When MoB-type WB is calculated with RPBE + Boltzmann transport (remark: the same calculation in r2SCAN missed its lab check), the a-axis electron mean free path at 295 K, ρλ/ρph is 6.11 nm, the phonon-limited electron mean free path at 295 K along the c axis, calculated as ρλ divided by the phonon-limited resistivity is 6.79 nm, the a-axis electron mean free path at 295 K (current-weighted average) is 6.69 nm and the current-weighted electron mean free path along the c axis at 295 K is 7.15 nm.
We ran RPBE//r2SCAN+rVV10 on the ligand transfer F* + SiCl2(CH3)2 → Cl* + SiFCl(CH3)2, which hands Cl to a top Ca atom (originally bonded to 7 F) on CaF₂ surface with (111) orientation (1.52 nm² cell) (remark: r2SCAN+rVV10 missed its lab check on barriers; a lower path may exist) and found that its ΔE‡ relative to the adsorbed state is 0.86 eV, its transition-state energy relative to the separated reactants is 1.21 eV, its Ea,rev (from an intermediate) is 1.58 eV and its highest overall barrier between any state and a later state, with the desorption step counted is 1.21 eV.
We ran rev-vdW-DF2 on adsorbed Al(CH₃)₃I on Al-terminated Al₃Ta(110) carrying 8.6 pre-adsorbed C per nm² (1.4 nm² cell) (remark: the surface itself rearranges; the layer rearranges into a lower form than its reference; an adsorbate has partly split; the layer has a lower arrangement that the search missed; may include a further rebuilding of the surface) and found that its minimum adsorbate–surface C–Al distance is 2.50 Å, its minimum adsorbate–surface I–Al distance is 2.77 Å, its maximum Al–C bond distance in the adsorbate is 2.01 Å and its Al–I bond length in the adsorbate is 3.10 Å.
When Mn at the Hf position in hafnon (HfSiO₄) (charge +2, spin 5/2, about Cs symmetry) is calculated with r2SCAN on HSE06 geometries, the total spin-up minus spin-down population of the Hf atoms is -0.01 electrons, the total spin-up minus spin-down population of the Mn atoms is 2.88 electrons, the total spin-up minus spin-down population of the O atoms is 2.14 electrons and the total spin-up minus spin-down population of the Si atoms is -0.01 electrons.
When an O atom (bonded to 2 In and 2 Ga; to 2 In and 1 Ga without the defect; 3.46 Å from the defect) at an O vacancy holding two H (charge +2; as one H on metal and a hydroxyl; the missing O was bonded to 2 Ga and 1 Zn; nearest metals Ga at 1.8 Å, Ga at 1.9 Å, Zn at 2.6 Å, Ga at 2.9 Å and Ga at 3.7 Å) in non-crystalline In–Ga–Zn oxide with [In]:[Ga]:[Zn] = 1:4:1 is calculated with LAK on r2SCAN geometries (remark: such values missed their lab check; a learned potential made the glass), the ¹⁷O quadrupole coupling constant (C_Q) is -2.00 MHz.
When Li on Al's site next to S on N's site in wurtzite AlN (P63mc) (in its lowest form at each charge) is calculated with DD-r2SCAN (remark: not checked against measurements), the V_rel (q = 0) is 13.0 Å³, the formation energy sensitivity to equibiaxial tensile strain in the (001) plane for the defect with charge 0, ∂E_form/∂ε is -313 meV/%, the strain derivative of the defect formation energy for uniaxial stress along [100] (tensile strain positive), charge state 0, minimum over defect orientations is -119 meV/% and the highest slope of formation energy vs. tensile strain among defect orientations, uniaxial stress along [100], charge 0 is -108 meV/%.
We ran HSE on Mg at the Si position neighboring a Si-on-C antisite defect in 4H-SiC (in its lowest form at each charge) (remark: not checked against measurements) and found that its relaxation volume in charge state -1 with the Fermi level at the valence band maximum is 20.1 Å³, its relaxation volume of the defect with charge -1, electron chemical potential at the CBM is 19.7 Å³, its ∂E^f/∂ε_biax, (001) plane, tensile ε > 0, q = -1, EF = VBM is -667 meV/% and its first derivative of the defect formation energy with respect to tensile strain, [100] uniaxial stress, q = -1, Fermi level pinned at the top of the valence band is -264 meV/%.
When gaseous SiH3(OH) (name: silanol) is calculated with G0W0@ωB97X-D3(BJ)//ωB97X-D3(BJ), the ionisation energy of occupied level 1, counted from the highest, degenerate levels grouped is 11.8 eV, the ionisation energy of occupied level 2, counted from the highest, degenerate levels grouped is 12.4 eV, the ionisation energy of occupied level 3, counted from the highest, degenerate levels grouped is 13.9 eV, the ionisation energy of occupied level 4, counted from the highest, degenerate levels grouped is 14.0 eV, the ionisation energy of occupied level 5, counted from the highest, degenerate levels grouped is 16.7 eV and the ionisation energy of occupied level 6, counted from the highest, degenerate levels grouped is 19.4 eV.
When an ordered monolayer of the alcohol C12H26O (R-OH → RO* + ½ H2, R = dodecyl) on bare (111)-oriented platinum surface (3.75 molecules per nm², 1 per cell) is calculated with rev-vdW-DF2 (remark: this kind of calculation missed its lab check), the molecular layer thickness, taken as the vertical distance from the uncoated surface's top atom to the layer's top atom, H not counted is 11.7 Å.
When planar-constrained hexagonal h-AlN with 33.3% of the cations replaced by Y (clamped to the wurtzite phase's (0001) plane at +2% biaxial strain, one quasi-random Al32Y16N48 cell) is calculated with LDA (remark: not checked against measurements), the relative energy (wurtzite film = 0) is 202.6 meV per formula unit.
When CH₃N adsorbed on the (10-11) facet of Ni₂Al₃ with Al as the terminating layer is calculated with RPBE//rev-vdW-DF2 (remark: the same calculation in rev-vdW-DF2 missed its lab check), the formation energy taking CH₄(g), NH₃(g) and H₂(g) as reference states is 0.41 eV.
When an O vacancy with added 2 H near the interface of amorphous Al2O3 on ZnO(11-20) (0.5 Å into the amorphous Al2O3 from interface 1) is calculated with HSE (remark: one site in one model; this method missed its lab check), the a_iso (1H, atom with the most spin, q = +1) is 920.8 MHz.
When Ag migration by the vacancy mechanism in IrSi (Pnma) (on Ir's site, paired with a vacancy of Ir, axes b < a < c, rich limits set by the pure elements or spontaneous vacancies, ignoring other compounds) is calculated with r²SCAN (remark: this method missed its lab check; an upper bound; diffusion in real samples may be far faster), the activation energy of diffusion with equilibrium vacancies, Ir-rich is 5.06 eV and the activation energy of diffusion with equilibrium vacancies, Si-rich is 3.59 eV.
We ran HSE06 on r2SCAN geometries on an O atom (bonded to 3 Ga; 2.83 Å from the defect) at an O vacancy (charge 0; the missing O was bonded to 3 Ga; nearest metals Ga at 1.6 Å, Ga at 1.7 Å, Ga at 2.3 Å, Ga at 3.2 Å and Ga at 3.3 Å) in Ga-Zn-O in the amorphous phase (Ga:Zn at. ratio 5:1) (remark: such values missed their lab check; a learned potential made the glass; includes a lasting rearrangement of the glass) and found that its ¹⁷O quadrupole coupling constant (C_Q) is 6.05 MHz.
When N on O's site next to N on O's site in HfO2 (Pca21) (in its lowest form at each charge) is calculated with HSE (remark: the supercell may bias an open shell's anisotropy; not checked against measurements), the ∂E^f/∂ε_biax, (001) plane, tensile ε > 0, q = +3, EF = VBM is -267 meV/% and the first derivative of the defect formation energy with respect to tensile strain, [100] uniaxial stress, q = +3, Fermi level pinned at the top of the valence band is -139 meV/%.
When Hf₀.₅Zr₀.₅O₂:Se in the polar Pca21 orthorhombic phase, 6.25% anion-site substitution (stress-free, one quasi-random Hf16Zr16O60Se4 cell, single domain, axis 1 the long one and 3 along the polarization as counted from fluorite) is calculated with HSE (remark: not checked against measurements), the C11 is 305 GPa, the C22 is 309 GPa, the C33 is 325 GPa, the C23 is 120 GPa, the C13 is 91 GPa and the C12 is 145 GPa.
When the etch reaction MnCl2(s) + 2 iPrOH(g) → Mn(OiPr)2(g) + 2 HCl(g) of crystalline MnCl₂ (R-3m) is calculated with HSE06-D3(BJ)//r2SCAN+rVV10 (remark: only r2SCAN+rVV10 has a lab check's verdict), the total reaction energy per atom removed is 4.25 eV.
When one Ar atom in amorphous Y2O3 (at one cell's bottleneck, in a ring of 5 Y and 5 O atoms, centred 1.91 Å from the nearest atom of the undisturbed glass, closest contact Ar to O 2.38 Å, at the transition state) is calculated with r2SCAN+rVV10 (remark: a learned potential made the glass; bonds of the glass change), the highest harmonic frequency of the guest (host atoms fixed) is 330 cm^-1 and the 2nd highest guest harmonic frequency in the frozen-host approximation is 220 cm^-1.
When gaseous ZrHF (name: fluorohydridozirconium) is calculated with binary-encounter-Bethe (BEB) theory on G0W0 levels//ωB97X-D3(BJ) (remark: not checked against measurements), the peak total electron-impact ionisation cross-section is 7.46 Å² and the peak position of the electron-impact ionization cross section is 68 eV.
We ran r2SCAN ΔSCF on r2SCAN+rVV10 geometries on a C atom (in C5H4; bonded to 2 C, and to 3 Ru of the surface) of the adsorbed product of the step C5H5* → C5H4* + H* (earlier: Cp is adsorbed alone) on bare (0001)-oriented ruthenium surface (coverage 0.99 per nm²) (remark: not checked against measurements; the product may have lower forms) and found that its core-level C 1s binding-energy shift (relative to C bonded to H and 2 C in gaseous CpH, C-C 1.35 to 1.46 Å, after adding the adsorbate-free surface's work function) is -1.54 eV, its initial-state part of the C 1s shift (relative to C bonded to H and 2 C in gaseous CpH, C-C 1.35 to 1.46 Å, after adding the adsorbate-free surface's work function) is 2.16 eV and its final-state (screening) part of the C 1s shift (relative to C bonded to H and 2 C in gaseous CpH, C-C 1.35 to 1.46 Å, after adding the adsorbate-free surface's work function) is -3.70 eV.
When HCN* → CN* + H*, Al/Cu-terminated θ-CuAl₂(101) is calculated with optB88-vdW//rev-vdW-DF2 (remark: the same calculation in rev-vdW-DF2 missed its lab check; a much lower path may exist), the activation barrier relative to the adsorbed reactant is 1.48 eV and the apparent activation barrier, referenced to the gas-phase reactant is -0.03 eV.
We ran RPBE on r2SCAN geometries on In diffusing by the vacancy mechanism in MoC (P-6m2) (on C's site, paired with a vacancy of C, rich limits set by the pure elements or spontaneous vacancies, ignoring other compounds) (remark: the same calculation in r2SCAN missed its lab check; an upper bound; diffusion in real samples may be far faster) and found that its activation energy of diffusion with equilibrium vacancies, Mo-rich is 3.45 eV and its activation energy of diffusion with equilibrium vacancies, C-rich is 3.82 eV.
When the reaction Al(CH3)3* → Al(CH3)2* + CH3* on Al-terminated RuAl(100) precovered with 1.9 tmm per nm² (1.07 nm² cell, tmm: trimethylenemethane) is calculated with r2SCAN+rVV10//rev-vdW-DF2 (remark: the same calculation in rev-vdW-DF2 missed its lab check on clean surfaces' barriers), the activation barrier for the back reaction starting from separately adsorbed products is 0.74 eV.
We ran HISS on hydrogen interstitial defect in amorphous In-Ga-Zn oxide of metal composition In:Ga:Zn = 4:1:1 (remark: a learned potential made the glass; not checked against measurements) and found that its standard deviation over sites of the lowest single-hop barrier for proton transfer to another O, charge +1 is 0.29 eV.